Relaxed structures from a DFT study of the gas-phase protolysis Ta(CH3O)3(NH2)2 + NH3 → Ta(CH3O)2(NH2)3 + CH3OH

They can include metastable forms and fragments. Learned potentials proposed many of the starting structures.

A free molecule (3 C, 13 H, 2 N, 3 O and 1 Ta atoms, singlet), relaxed in ωB97X-D3(BJ):
22
pbc="F F F"
Ta -0.024 -0.268 -0.023
C 0.237 -1.338 2.875
H -0.637 -1.775 3.387
H 1.137 -1.897 3.184
H 0.346 -0.285 3.189
O 0.071 -1.429 1.482
C -0.444 -1.88 -2.719
H -0.539 -2.969 -2.868
H 0.417 -1.519 -3.311
H -1.355 -1.393 -3.112
O -0.272 -1.59 -1.366
C 0.302 2.701 0.949
H 0.447 3.142 1.95
H -0.617 3.13 0.509
H 1.153 3.001 0.31
O 0.211 1.311 1.038
N 1.661 0.267 -0.975
H 2.037 -0.207 -1.782
H 2.254 1.035 -0.699
N -1.79 0.51 -0.573
H -2.193 1.348 -0.181
H -2.403 0.105 -1.265

The reactants' complex (3 C, 16 H, 3 N, 3 O and 1 Ta atoms, singlet), relaxed in ωB97X-D3(BJ):
26
pbc="F F F"
Ta 0.198 -0.14 -0.185
C 1.323 -0.734 2.683
H 1.19 0.341 2.904
H 0.787 -1.326 3.448
H 2.398 -0.975 2.765
O 0.849 -1.035 1.405
C -0.347 -2.309 -2.305
H -0.72 -3.348 -2.277
H 0.734 -2.327 -2.535
H -0.864 -1.79 -3.135
O -0.597 -1.674 -1.084
C -0.218 2.842 0.756
H -0.099 3.355 1.727
H -1.287 2.903 0.471
H 0.362 3.414 0.005
O 0.222 1.525 0.841
N 1.994 -0.217 -1.048
H 2.234 0.232 -1.918
H 2.793 -0.678 -0.637
N -0.639 1.009 -1.642
H -0.664 2.017 -1.696
H -1.045 0.619 -2.482
N -1.919 -0.389 0.883
H -2.619 0.113 0.348
H -2.147 -1.377 0.869
H -1.919 -0.05 1.838
